Simulation summary

1. nickel tungstate (space group P2/c, No. 13), +2% biaxial strain parallel to (010), zero out-of-plane strain: DFT (r2SCAN) net spin moment 0.33 Bohr magnetons per atom